Computed values

Task: estimate the DFT (r2SCAN) result for a neutral tin vacancy defect (site 1 of 2) in Pb3Sn2HgTe6 (Pm, No. 6) (periodic cell with 24 atoms).
Answer: density of states within about 0.4 eV of the Fermi level 0.361 states/eV per atom

Q: What does DFT (r2SCAN) give for a (010)-oriented slab of W4B3 (thickness ≈ 8 Å, Cr substituted for the outermost W)?
A: The density of states within about 0.2 eV of the Fermi level is 0.540 states/eV per atom, the spin polarisation near the Fermi level is 19.21 % and the largest spin moment on one atom is 2.968 μB.